First-principles data

- AsSbSeTe2 (#44): PET-OMAD-S (machine-learned potential) cell volume per atom 26.9 Å³/atom
- Si4GeC3 (#215): PBEsol mixing energy relative to SiC and SiGe in the F-43m structure 396.8 meV atom⁻¹